B3LYP run on monoclinic Ti3SnO8 (C2/m, monoclinic) finished: calculated minimum vertical gap between the valence and conduction bands = 5.27 eV, calculated Eg^SOC = 5.17 eV, theoretical density = 3.94 g cm⁻³, formation energy with respect to competing phases = 69 meV per atom